formula & space group & case & method & remark & result \\
\hline
AlN & - & interstitial nickel atom, q = +2, 2 unpaired e⁻, directional avg., excl. free-carrier scattering & PBEsol (partly with r2SCAN force constants) + T-matrix and Boltzmann transport & the same calculation in r2SCAN missed its lab check on dopants that give free carriers; the defect's scattering is probably a little low; leaves out scattering by the defect's spin or reorientation & defect concentration giving Δκ$_L$/κ$_L$,0 = −10% at 300 K 5.4e+18 cm⁻³; defect concentration giving Δκ$_L$/κ$_L$,0 = −50% at 300 K 7.3e+19 cm⁻³ \\
MgO & - & fluorine-on-oxygen substitution, defects of charge +1, ignoring scattering from mobile carriers & HSE06 (partly with r2SCAN force constants) + T-matrix and Boltzmann transport & the same calculation in r2SCAN missed its lab check on dopants that give free carriers; the defect's scattering is probably a little low & defect concentration giving Δκ$_L$/κ$_L$,0 = −10% at 300 K 1.2e+20 cm⁻³ \\
bixbyite In$_2$O$_3$ & - & vacancy on the In sublattice, In site with C2 symmetry, charge state -3, free-carrier scattering neglected & PBEsol (partly with r2SCAN force constants) + T-matrix and Boltzmann transport & the same calculation in r2SCAN missed its lab check on dopants that give free carriers; the defect's scattering is probably a little low; the change in the bonds probably reaches beyond the atoms calculated; a lower structure may have been missed; this charge state may not be the stable one & defect concentration giving Δκ$_L$/κ$_L$,0 = −10% at 300 K 2.8e+19 cm⁻³; defect concentration giving Δκ$_L$/κ$_L$,0 = −50% at 300 K 4.5e+20 cm⁻³ \\
zinc-blende GaAs & F-43m & Pt on Ga's site, charge -1, no free-carrier scattering & r2SCAN + T-matrix and Boltzmann transport & this method missed its lab check on dopants that give free carriers; the defect's scattering is probably a little low; rough, as its electronic state depends on the k-points; sensitive to a small gap between the defect's levels & defect concentration giving Δκ$_L$/κ$_L$,0 = −10% at 300 K 3.5e+18 cm⁻³; defect concentration giving Δκ$_L$/κ$_L$,0 = −50% at 300 K 6.6e+19 cm⁻³ \\
zinc blende BP & - & nitrogen-on-phosphorus substitution, neutral charge state & r2SCAN + T-matrix and Boltzmann transport & this method missed its lab check & defect concentration giving Δκ$_L$/κ$_L$,0 = −10% at 300 K 3.1e+19 cm⁻³; defect concentration giving Δκ$_L$/κ$_L$,0 = −50% at 300 K 5.3e+20 cm⁻³ \\
GaN & - & hafnium-on-gallium substitution, +1 charge state, excluding phonon scattering by free carriers, isotropic average & r2SCAN + T-matrix and Boltzmann transport & this method missed its lab check on dopants that give free carriers; the defect's scattering is probably a little low & defect concentration giving Δκ$_L$/κ$_L$,0 = −10% at 300 K 4.7e+18 cm⁻³; defect concentration giving Δκ$_L$/κ$_L$,0 = −50% at 300 K 7.2e+19 cm⁻³ \\
diamond (C) & - & substitutional niobium atom, defect charge -1, spin moment 2 μ$_B$, phonon-electron scattering not included & PBEsol (partly with r2SCAN force constants) + T-matrix and Boltzmann transport & the same calculation in r2SCAN missed its lab check on dopants that give free carriers; leaves out scattering by the defect's spin or reorientation; from a small supercell, whose images affect the defect strongly & defect concentration giving Δκ$_L$/κ$_L$,0 = −10% at 300 K 1.4e+18 cm⁻³; defect concentration giving Δκ$_L$/κ$_L$,0 = −50% at 300 K 1.8e+19 cm⁻³ \\
cubic BAs & - & zinc-on-boron substitution, defects of charge -1, ignoring scattering from mobile carriers & HSE06 (partly with r2SCAN force constants) + T-matrix and Boltzmann transport & the same calculation in r2SCAN missed its lab check on dopants that give free carriers & defect concentration giving Δκ$_L$/κ$_L$,0 = −10% at 300 K 4.4e+17 cm⁻³; defect concentration giving Δκ$_L$/κ$_L$,0 = −50% at 300 K 4.9e+18 cm⁻³ \\
α-Al$_2$O$_3$ & - & molybdenum-on-aluminum substitution, +3 charge state, excluding phonon scattering by free carriers, isotropic average & r2SCAN + T-matrix and Boltzmann transport & this method missed its lab check on dopants that give free carriers; the defect's scattering is probably a little low; may not be converged in the phonon mesh & defect concentration giving Δκ$_L$/κ$_L$,0 = −10% at 300 K 1.6e+19 cm⁻³; defect concentration giving Δκ$_L$/κ$_L$,0 = −50% at 300 K 2.6e+20 cm⁻³ \\
zinc-blende GeSi & F-43m & In on Ge's site, ordered model, charge -1, no free-carrier scattering & PBEsol (partly with r2SCAN force constants) + T-matrix and Boltzmann transport & the same calculation in r2SCAN missed its lab check on dopants that give free carriers; the real, disordered material conducts heat much less well & defect concentration giving Δκ$_L$/κ$_L$,0 = −10% at 300 K 4.9e+18 cm⁻³; defect concentration giving Δκ$_L$/κ$_L$,0 = −50% at 300 K 1.1e+20 cm⁻³ \\
InN & - & tin-on-indium substitution, +1 charge state, excluding phonon scattering by free carriers, isotropic average & HSE06 (partly with r2SCAN force constants) + T-matrix and Boltzmann transport & the same calculation in r2SCAN missed its lab check on dopants that give free carriers; the defect's scattering is probably a little low & defect concentration giving Δκ$_L$/κ$_L$,0 = −10% at 300 K 4.4e+19 cm⁻³; defect concentration giving Δκ$_L$/κ$_L$,0 = −50% at 300 K 7.9e+20 cm⁻³ \\
tetragonal rutile SnO$_2$ & - & sodium-on-tin substitution, -3 charge state, excluding phonon scattering by free carriers, isotropic average & r2SCAN + T-matrix and Boltzmann transport & this method missed its lab check on dopants that give free carriers; the defect's scattering is probably a little low; the change in the bonds probably reaches beyond the atoms calculated & defect concentration giving Δκ$_L$/κ$_L$,0 = −10% at 300 K 2.1e+19 cm⁻³; defect concentration giving Δκ$_L$/κ$_L$,0 = −50% at 300 K 3.1e+20 cm⁻³ \\
beta-Ga2O3 & C2/m & As on Ga's site, octahedral Ga site, neutral, averaged over directions & HSE06 (partly with r2SCAN force constants) + T-matrix and Boltzmann transport & the same calculation in r2SCAN missed its lab check & defect concentration giving Δκ$_L$/κ$_L$,0 = −10% at 300 K 9.3e+19 cm⁻³ \\
monoclinic ZrO2 & P21/c & As on Zr's site, charge -1, no free-carrier scattering, averaged over directions & HSE06 (partly with r2SCAN force constants) + T-matrix and Boltzmann transport & the same calculation in r2SCAN missed its lab check on dopants that give free carriers; the defect's scattering is probably a little low; the host's anharmonic force constants fit less well than usual & defect concentration giving Δκ$_L$/κ$_L$,0 = −10% at 300 K 1.2e+20 cm⁻³ \\
GaInZnO$_4$ & #160 & interstitial fluorine atom, orientationally averaged, ordered configuration, -1 charge state, without scattering by free carriers & HSE06 (partly with r2SCAN force constants) + T-matrix and Boltzmann transport & the same calculation in r2SCAN missed its lab check on dopants that give free carriers; the defect's scattering is probably a little low; the real, disordered material conducts heat much less well & defect concentration giving Δκ$_L$/κ$_L$,0 = −10% at 300 K 5e+19 cm⁻³ \\
zinc-blende InP & F-43m & Fe on In's site, neutral, 5 unpaired electrons & r2SCAN + T-matrix and Boltzmann transport & this method missed its lab check; leaves out scattering by the defect's spin or reorientation & defect concentration giving Δκ$_L$/κ$_L$,0 = −10% at 300 K 1e+19 cm⁻³; defect concentration giving Δκ$_L$/κ$_L$,0 = −50% at 300 K 1.4e+20 cm⁻³ \\
beta-Si$_3$N$_4$ & #176 & hafnium-on-silicon substitution, direction-averaged value for charge-neutral defects & r2SCAN + T-matrix and Boltzmann transport & this method missed its lab check; this method makes the pure crystal's conductivity far too high; a defect's relative effect may be much too large & defect concentration giving Δκ$_L$/κ$_L$,0 = −10% at 300 K 1.3e+18 cm⁻³; defect concentration giving Δκ$_L$/κ$_L$,0 = −50% at 300 K 2.5e+19 cm⁻³ \\
zinc blende SiC & - & tellurium-on-carbon substitution, q = +1, 1 unpaired spin, without phonon-carrier scattering & HSE06 (partly with r2SCAN force constants) + T-matrix and Boltzmann transport & the same calculation in r2SCAN missed its lab check on dopants that give free carriers; the defect's scattering is probably a little low; leaves out scattering by the defect's spin or reorientation; may not be converged in the phonon mesh & defect concentration giving Δκ$_L$/κ$_L$,0 = −10% at 300 K 1.5e+18 cm⁻³; defect concentration giving Δκ$_L$/κ$_L$,0 = −50% at 300 K 3.7e+19 cm⁻³ \\
Ge & - & substitutional selenium atom, neutral charge state & PBEsol (partly with r2SCAN force constants) + T-matrix and Boltzmann transport & the same calculation in r2SCAN missed its lab check; rough, as its electronic state depends on the k-points; the host's gap nearly or wholly closes in this functional; the force constants are rough & defect concentration giving Δκ$_L$/κ$_L$,0 = −10% at 300 K 1.5e+19 cm⁻³; defect concentration giving Δκ$_L$/κ$_L$,0 = −50% at 300 K 2.3e+20 cm⁻³ \\
AlSb & F-43m & H on Sb's site, charge -2, H relaxed off the site, like an interstitial beside a vacancy, no free-carrier scattering & r2SCAN + T-matrix and Boltzmann transport & this method missed its lab check on dopants that give free carriers; the defect's scattering is probably a little low; rough, as an atom is too loosely held to be harmonic & defect concentration giving Δκ$_L$/κ$_L$,0 = −10% at 300 K 5.3e+17 cm⁻³; defect concentration giving Δκ$_L$/κ$_L$,0 = −50% at 300 K 8.2e+18 cm⁻³ \\
GaP & - & chlorine-on-phosphorus substitution, defects of charge +2, ignoring scattering from mobile carriers & PBEsol (partly with r2SCAN force constants) + T-matrix and Boltzmann transport & the same calculation in r2SCAN missed its lab check on dopants that give free carriers; the defect's scattering is probably a little low & defect concentration giving Δκ$_L$/κ$_L$,0 = −10% at 300 K 1.9e+18 cm⁻³; defect concentration giving Δκ$_L$/κ$_L$,0 = −50% at 300 K 4e+19 cm⁻³ \\
Si & - & interstitial argon atom, neutral charge state & PBEsol (partly with r2SCAN force constants) + T-matrix and Boltzmann transport & the same calculation in r2SCAN missed its lab check & defect concentration giving Δκ$_L$/κ$_L$,0 = −10% at 300 K 8.7e+18 cm⁻³; defect concentration giving Δκ$_L$/κ$_L$,0 = −50% at 300 K 1.5e+20 cm⁻³ \\
zinc-blende InAs & F-43m & Ge on As's site, charge -1, no free-carrier scattering & HSE06 (partly with r2SCAN force constants) + T-matrix and Boltzmann transport & the same calculation in r2SCAN missed its lab check on dopants that give free carriers; the defect's scattering is probably a little low; the change in the bonds probably reaches beyond the atoms calculated & defect concentration giving Δκ$_L$/κ$_L$,0 = −10% at 300 K 1e+20 cm⁻³ \\
AlAs & - & magnesium-on-aluminum substitution, defects of charge -1, ignoring scattering from mobile carriers & HSE06 (partly with r2SCAN force constants) + T-matrix and Boltzmann transport & the same calculation in r2SCAN missed its lab check on dopants that give free carriers; the defect's scattering is probably a little low & defect concentration giving Δκ$_L$/κ$_L$,0 = −10% at 300 K 8.6e+18 cm⁻³; defect concentration giving Δκ$_L$/κ$_L$,0 = −50% at 300 K 1.3e+20 cm⁻³ \\
wurtzite ZnO & P63mc & Nb on Zn's site, charge +3, no free-carrier scattering, averaged over directions & r2SCAN + T-matrix and Boltzmann transport & this method missed its lab check on dopants that give free carriers; the defect's scattering is probably a little low; the change in the bonds probably reaches beyond the atoms calculated & defect concentration giving Δκ$_L$/κ$_L$,0 = −10% at 300 K 5.8e+18 cm⁻³; defect concentration giving Δκ$_L$/κ$_L$,0 = −50% at 300 K 9.2e+19 cm⁻³ \\
c-BN & - & iron-on-boron substitution, defects of charge +1, ignoring scattering from mobile carriers & r2SCAN + T-matrix and Boltzmann transport & this method missed its lab check on dopants that give free carriers; the defect's scattering is probably a little low & defect concentration giving Δκ$_L$/κ$_L$,0 = −10% at 300 K 3.7e+18 cm⁻³; defect concentration giving Δκ$_L$/κ$_L$,0 = −50% at 300 K 7.6e+19 cm⁻³ \\